Within WC, Sc<sub>4</sub>AsSe<sub>3</sub> (space group No. 65) (+3% uniaxial strain along [010]) is found to have a DOS near E<sub>F</sub> (about ±0.2 eV) of 0.512 states/eV per atom.

CoNi<sub>6</sub>Ga (space group No. 123) was studied in DFT-LDA, where its DOS near E<sub>F</sub> (about ±0.2 eV) equals 1.242 states/eV per atom, its DOS spin polarization near E<sub>F</sub> equals -60.98 % and its maximum atom-resolved spin moment equals 1.732 Bohr magnetons.